DFT results

ordered AuInS₁.₅Se₀.₅ in C2 was studied in PET-MAD-S 1.6 (machine-learned potential), where its volume equals 25.1 A^3/atom.
Within HSE06, MgPdZn2 in I4/mmm is found to have a volume of 15.1 A^3/atom.
Within SevenNet-0 (machine-learned potential), ordered Mg₀.₅Cd₀.₂₅Zn₀.₂₅O in P-4m2 is found to have a volume of 13.4 A^3/atom.
Within rVV10, AgH₄MoNSe₄ in I-4 is found to have a volume of 18.4 A^3/atom.